When a neutral Zn-site vacancy (site 3 of 3) in CdZn6S7 in C2, No. 5 (28-atom cell) is calculated with r2SCAN (remark: doubtful: the moment doesn't fit the electron count, so bands are partly filled on this k-mesh), the M_tot per cell is 1.355 μ_B and the largest local magnetic moment (spin contribution) is 0.204 μ_B.
When neutral antisite Zn on the Cr sublattice in Zn2Cr3AlSe8 in R-3m, No. 166 (28-atom cell) is calculated with SOGGA (remark: doubtful: the moment doesn't fit the electron count, so bands are partly filled on this k-mesh), the M_tot per cell is 14.14 μ_B and the largest local magnetic moment (spin contribution) is 2.940 μ_B.
When Li replacing Si in zircon (ZrSiO4) (1 in 6) is calculated with PBEsol, the M_tot per cell is 3 μ_B and the largest local magnetic moment (spin contribution) is 0.458 μ_B.
We ran OFR2 on F replacing O (4-fold site) in RbFeS2O8 in P-3, No. 147 (1 in 24) (remark: not the ground state) and found that its M_tot per cell is 14 μ_B and its largest local magnetic moment (spin contribution) is 3.936 μ_B.
We ran PBEsol on Rh replacing Zn in ilmenite-type zinc metagermanate (1 in 8) and found that its M_tot per cell is 0.926 μ_B and its largest local magnetic moment (spin contribution) is 0.595 μ_B.
We ran optB86b-vdW+U on Sn replacing vanadium in MnBiVO5 in P-1, No. 2 (1 in 4) and found that its M_tot per cell is 0.999 μ_B and its largest local magnetic moment (spin contribution) is 4.611 μ_B.
When Te replacing Ag in chalcopyrite silver gallium disulfide in I-42d, No. 122 (25% Te) is calculated with r2SCAN+SOC, the M_tot per cell is 0.942 μ_B, the largest local magnetic moment (spin contribution) is 0.372 μ_B and the largest orbital moment magnitude on any atom is 0.025 μ_B.
We ran HSE06 on Pb replacing Sc in ScGeTaO6 in P4_2nm, No. 102 (1 in 4) (remark: doubtful: the k-mesh, or the interpolation on it, may be too coarse) and found that its M_tot per cell is 0.000 μ_B and its largest local magnetic moment (spin contribution) is 0.000 μ_B.
We ran r2SCAN on vanadium replacing Te in Bi2TeO5 in Aem2, No. 39 (1 in 4) and found that its M_tot per cell is 1 μ_B and its largest local magnetic moment (spin contribution) is 0.705 μ_B.
We ran PBEsol+D3(BJ) on a neutral N-site vacancy in half-Heusler lithium magnesium nitride (48-atom cell) (remark: doubtful: the moment doesn't fit the electron count, so bands are partly filled on this k-mesh) and found that its M_tot per cell is 0.776 μ_B and its largest local magnetic moment (spin contribution) is 0.051 μ_B.
We ran HSE06 on La replacing Sr (10-fold site) in Sr3AlO4F in I4/mcm, No. 140 (1 in 12) (remark: doubtful) and found that its M_tot per cell is 0.500 μ_B and its largest local magnetic moment (spin contribution) is 0.186 μ_B.
We ran PBEsol on Cd replacing Al (site 1 of 2) in ordered In0.75Al0.25As in Pm, No. 6 (1 in 4) (remark: doubtful) and found that its M_tot per cell is 0.229 μ_B and its largest local magnetic moment (spin contribution) is 0.043 μ_B.
We ran PBEsol on Be substituting for O in BaNiO3 in P63mc (4.17% Be) and found that its M_tot per cell is 2 μ_B and its largest local magnetic moment (spin contribution) is 0.637 μ_B.
When Ge replacing N in Ba4N2FBr in R-3m, No. 166 (1 in 8) is calculated with r2SCAN+rVV10, the M_tot per cell is 1 μ_B and the largest local magnetic moment (spin contribution) is 0.494 μ_B.
We ran r2SCAN on Si replacing N (site 1 of 4) in ordered In0.25Al0.75N in P2_1, No. 4 (1 in 16) and found that its M_tot per cell is 1 μ_B and its largest local magnetic moment (spin contribution) is 0.280 μ_B.
When a neutral P-site vacancy (site 5 of 5) in Ga6NP5 in P3m1, No. 156 (48-atom cell) is calculated with HSE06 (remark: doubtful), the M_tot per cell is 1 μ_B.
When O substituting for N (6-fold site) in Mg3MnN3 in Cmcm (1 in 12) is calculated with r2SCAN, the M_tot per cell is 1 μ_B and the largest local magnetic moment (spin contribution) is 2.530 μ_B.
When Se replacing Cl in Rb2AgCrCl6 in R-3, No. 148 (1 in 18) is calculated with r2SCAN+rVV10 (remark: doubtful: the run may have ended in a false, metastable or unconverged electronic or spin state), the M_tot per cell is 10 μ_B.
When a neutral Cd-on-Sn antisite in ilmenite CdSnO3 in R-3 (40-atom cell) is calculated with r2SCAN, the M_tot per cell is 2 μ_B and the largest local magnetic moment (spin contribution) is 0.264 μ_B.
When Co replacing Ni (site 2 of 2) in Ni6ZnSn in P-6m2, No. 187 (1 in 18) is calculated with r2SCAN (remark: doubtful), the M_tot per cell is 6.139 μ_B.
When Ru replacing Cd in stannite-type Cu2CdSiTe4 (1 in 4) is calculated with DD-r2SCANH (remark: doubtful), the M_tot per cell is 2 μ_B and the largest local magnetic moment (spin contribution) is 1.210 μ_B.
We ran r2SCAN+rVV10 on Al replacing Mn (site 2 of 2) in alpha-manganese(II) molybdate in C2/m, No. 12 (25% Al) (remark: not the ground state) and found that its M_tot per cell is 16 μ_B and its largest local magnetic moment (spin contribution) is 4.191 μ_B.
We ran r2SCAN on a neutral H-site vacancy (1-fold site) in K3PdH5 in P4/mbm, No. 127 (36-atom cell) and found that its M_tot per cell is 1 μ_B and its largest local magnetic moment (spin contribution) is 0.179 μ_B.
We ran r2SCAN+rVV10 on Se substituting for Br (4-fold site) in CsLi2Br3 in P-4m2 (1 in 24) and found that its M_tot per cell is 1 μ_B and its largest local magnetic moment (spin contribution) is 0.576 μ_B.
When a neutral F interstitial in FrTl2F7 in Cmmm, No. 65 (30-atom cell) is calculated with r2SCAN+rVV10, the M_tot per cell is 1 μ_B and the largest local magnetic moment (spin contribution) is 0.613 μ_B.
We ran r2SCAN+D3(BJ)-ATM on a neutral Hf-site vacancy (site 4 of 5) in Hf5ZrN4O6 in Cm, No. 8 (32-atom cell) and found that its M_tot per cell is 4 μ_B and its largest local magnetic moment (spin contribution) is 1.247 μ_B.
We ran rVV10 on a neutral Cr-site vacancy in 2H-chromium disulfide (24-atom cell) and found that its M_tot per cell is 2 μ_B and its largest local magnetic moment (spin contribution) is 0.700 μ_B.
When O substituting for F in rutile MgF2 in P42/mnm (12.5% O) is calculated with LDA, the M_tot per cell is 1 μ_B and the largest local magnetic moment (spin contribution) is 0.517 μ_B.
We ran LDA on F replacing O (site 2 of 3) in lithium metatantalate in P-1, No. 2 (1 in 18) and found that its M_tot per cell is 0.999 μ_B and its largest local magnetic moment (spin contribution) is 0.309 μ_B.
When a neutral Rb-site vacancy in Rb2ScAgF6 in Fm-3m, No. 225 (30-atom cell) is calculated with WC, the M_tot per cell is 1 μ_B and the largest local magnetic moment (spin contribution) is 0.268 μ_B.
We ran SCAN on Ga replacing As in Ca3AsP2 in P-62m, No. 189 (1 in 6) and found that its M_tot per cell is 2 μ_B and its largest local magnetic moment (spin contribution) is 0.348 μ_B.
We ran PBEsol on P replacing Te (site 2 of 2) in LiHTe in Pmc2_1, No. 26 (25% P) (remark: doubtful) and found that its M_tot per cell is 0.500 μ_B and its largest local magnetic moment (spin contribution) is 0.131 μ_B.